DFT results

MgCdI4 [Cm], gap: HSE06, wavelength: 589, thickness: 500 / r2SCAN+rVV10 with independent particles and HSE06's gap / electronic permittivity by independent particles: 3.92
Ag4(AsO4)Cl [P21], gap: HSE06, wavelength: 589, thickness: 500 / r2SCAN+rVV10 with independent particles and HSE06's gap / electronic permittivity by independent particles: 4.63
HgO [P42/ncm], gap: HSE06, wavelength: 589, thickness: 500 / r2SCAN with independent particles and HSE06's gap / electronic permittivity by independent particles: 5.05
scheelite-type NaReO4, gap: G0W0, wavelength: 589, thickness: 500 / r2SCAN with independent particles and G0W0's gap / electronic permittivity by independent particles: 3.44
Rh2TeBr5 [P-1], gap: HSE06, wavelength: 589, thickness: 500 / r2SCAN+D4 with independent particles and HSE06's gap / electronic permittivity by independent particles: 8.02
Mg2ZnP2 [P-3m1], gap: HSE06, wavelength: 589, thickness: 500 / r2SCAN with independent particles and HSE06's gap / electronic permittivity by independent particles: 9.16
GeSeS [Pm], gap: HSE06, wavelength: 589, thickness: 500 / r2SCAN+D4 with independent particles and HSE06's gap / electronic permittivity by independent particles: 6.26
BeCO3 [Ama2], gap: HSE06, wavelength: 589, thickness: 500 / r2SCAN with independent particles and HSE06's gap / electronic permittivity by independent particles: 2.40
LiGaSe2 [Pna21], gap: HSE06, wavelength: 589, thickness: 500 / r2SCAN+rVV10 with independent particles and HSE06's gap / electronic permittivity by independent particles: 5.40
KReO4 [I41/a], gap: HSE06, wavelength: 589, thickness: 500 / r2SCAN with independent particles and HSE06's gap / electronic permittivity by independent particles: 3.35
scacchite (MnCl2) [R-3m], gap: HSE06, wavelength: 589, thickness: 500 / r2SCAN+U+rVV10 with independent particles and HSE06's gap / electronic permittivity by independent particles: 3.30
perovskite CsCaH3 [Pm-3m], gap: G0W0, wavelength: 589, thickness: 500 / r2SCAN with independent particles and G0W0's gap / electronic permittivity by independent particles: 2.76
Ba7O2H7Cl3 [R3m], gap: HSE06, wavelength: 589, thickness: 500 / r2SCAN+rVV10 with independent particles and HSE06's gap / electronic permittivity by independent particles: 3.56
ordered K0.5Li1.5S [P4/nmm], gap: HSE06, wavelength: 589, thickness: 500 / r2SCAN+rVV10 with independent particles and HSE06's gap / electronic permittivity by independent particles: 3.66
LiPbF3 [P63], gap: HSE06, wavelength: 589, thickness: 500 / r2SCAN+rVV10 with independent particles and HSE06's gap / electronic permittivity by independent particles: 3.14
Sn2Sb2Te5 [P-3m1], gap: HSE06, wavelength: 589, thickness: 500 / r2SCAN+rVV10 with independent particles and HSE06's gap / electronic permittivity by independent particles: 45.51